Calculated properties

zinc-blende ZnS(110), with one H2S for each top Zn, a third of them split into SH and H, C atom (in C2H5Zn; bonded to 3 H and C) of the adsorbed product of the step S-H* + ZnEt2 → S-ZnEt* + C2H6, coverage 0.82 per nm²; r2SCAN ΔSCF on r2SCAN+rVV10 geometries (remark: its lab check passed, but had no case like this; the surface is metastable, as it has a lower form; the product may have lower forms); core-level C 1s binding energy (from the vacuum level of the adsorbate-free surface, calibrated to one measured line): 288.78 eV
bare (110) surface of rutile TiO2, C atom (in C3H9Si; bonded to 3 H and Si; C-Si 1.88 Å) of reacted SiMe3Cl (split into C3H9Si (on O) and Cl (on Ti)), at a coverage of 0.87/nm²; HSE06 ΔSCF on r2SCAN+rVV10 geometries (remark: its lab check passed, but had no case like this; other products may be lower); core-level C 1s binding energy (from the vacuum level of the adsorbate-free surface, calibrated to one measured line): 289.60 eV
hydroxyl-terminated hexagonal La2O3(0001) with a surface OH density of 10.0 nm⁻², C atom (in C12H29N3Ta; bonded to 2 H, N and C; 2.4 Å above the adsorbate-free surface's top heavy atom; one of 3 alike) of the adsorbed product of the step O-H* + Ta(NtBu)(NEt2)3 → O-Ta(NtBu)(NEt2)2* + HNEt2, at a coverage of 0.83/nm²; r2SCAN ΔSCF on r2SCAN+rVV10 geometries (remark: its lab check passed, but had no case like this; one of several forms of this termination; the surface is metastable, as it has a lower form; the product may have lower forms; a little less sure, as it converged slowly); core-level C 1s binding energy (from the vacuum level of the adsorbate-free surface, calibrated to one measured line): 289.43 eV
clean Mo(110), C atom (bonded to 3 C, and to Mo of the surface) of intact adsorbed Ru(EtCp)2, at a coverage of 0.89/nm²; r2SCAN ΔSCF on r2SCAN+rVV10 geometries (remark: its lab check passed, but had no case like this; partly dissociated, with a bond stretched by over 18%); core-level C 1s binding energy (from the Fermi level, calibrated to one measured line): 284.56 eV
clean Co(0001), C atom (bonded to 2 H and 2 C; one of 2 alike) of intact adsorbed BuOH, at a coverage of 1.19/nm²; PBEsol ΔSCF on r2SCAN+rVV10 geometries (remark: its lab check passed, but had no case like this; the hole is probably overscreened in this small cell); core-level C 1s binding energy (from the Fermi level, calibrated to one measured line): 284.90 eV
clean Ge(100)-p(2×2) surface with asymmetric dimers, C atom (bonded to H and 2 C, and to Ge of the surface; one of 2 alike) of intact adsorbed benzene, at a coverage of 0.78/nm²; HSE06 ΔSCF on r2SCAN+rVV10 geometries; core-level C 1s binding energy (from the vacuum level of the adsorbate-free surface, calibrated to one measured line): 289.01 eV
clean Cu(111), C atom (in CH3; bonded to 3 H, and to 3 Cu of the surface) of the adsorbed product of the step NMe2* → NMe* + CH3* (earlier: NMe2 is adsorbed alone), at a coverage of 1.14/nm²; r2SCAN ΔSCF on r2SCAN+rVV10 geometries (remark: its lab check passed, but had no case like this; the product may have lower forms); core-level C 1s binding energy (from the Fermi level, calibrated to one measured line): 283.68 eV
clean RuAl(110) surface, C atom (bonded to H and 2 C, and to Ru of the surface; one of 2 alike) of intact adsorbed RuCp2, at a coverage of 1.00/nm²; RPBE ΔSCF on r2SCAN+rVV10 geometries (remark: its lab check passed, but had no case like this; partly dissociated, with a bond stretched by over 18%; at best metastable, as a reacted form is lower); core-level C 1s binding energy (from the Fermi level, calibrated to one measured line): 283.93 eV
adsorbate-free β-Ga2O3(010), C atom (bonded to H and 2 C) of intact adsorbed hexafluoroacetylacetone (enol), at a coverage of 0.73/nm²; HSE06 ΔSCF on r2SCAN+rVV10 geometries (remark: its lab check passed, but had no case like this; the surface is metastable, as it has a lower form; at best metastable, as a reacted form is lower; a bond of the surface opens); core-level C 1s binding energy (from the vacuum level of the adsorbate-free surface, calibrated to one measured line): 290.93 eV
uncovered (100) face of Si0.5Ge0.5, reconstructed into asymmetric dimers with primitive (2×2) periodicity, C atom (in C8H13Pt; bonded to H, 2 C and Pt) of reacted Pt(MeCp)Me3 (split into C8H13Pt (on Ge and Si) and CH3 (on Si)), at a coverage of 0.82/nm²; r2SCAN ΔSCF on r2SCAN+rVV10 geometries (remark: its lab check passed, but had no case like this; one random arrangement of the alloy; other products may be lower; less sure, as electrons probably drifted into a level that the hole pulls down); core-level C 1s binding energy (from the vacuum level of the adsorbate-free surface, calibrated to one measured line): 289.28 eV
hydroxylated bixbyite Y2O3(111) surface with 3.1 bridging OH groups per nm², C atom (in C2H3O2; bonded to 2 O and C) of reacted acetic acid (split into C2H3O2 (on Y) and H (on O)), at a coverage of 0.52/nm²; r2SCAN ΔSCF on r2SCAN+rVV10 geometries (remark: its lab check passed, but had no case like this; other products may be lower; less sure, as electrons probably drifted into a level that the hole pulls down); core-level C 1s binding energy (from the vacuum level of the adsorbate-free surface, calibrated to one measured line): 292.72 eV
hydroxylated monoclinic (-111) HfO2 with surface densities of 2.3 × 10¹⁴ cm⁻² terminal OH, 2.3 × 10¹⁴ cm⁻² bridging OH and 2.3 × 10¹⁴ cm⁻² H2O, C atom (in C5H5Mg; bonded to H, 2 C and Mg; one of 5 alike) of the adsorbed product of the step O-H* + MgCp2 → O-Mg(C5H5)* + CpH, at a coverage of 0.76/nm²; PBEsol ΔSCF on r2SCAN+rVV10 geometries (remark: its lab check passed, but had no case like this; the product may have lower forms); core-level C 1s binding energy (from the vacuum level of the adsorbate-free surface, calibrated to one measured line): 288.93 eV